Q: What does RPBE ΔSCF on r2SCAN+rVV10 geometries give for a surface Co atom (bonded to 9 Co, and to O of the adsorbate; 0.1 Å above the adsorbate-free surface's top heavy atom; one of 3 alike) beside adsorbed atomic O on clean Co(0001) surface (at a coverage of 1.19/nm²) (remark: about the mean of a spin-split line)?
A: The ΔBE(Co 2p3/2) vs. the substrate peak is 0.02 eV.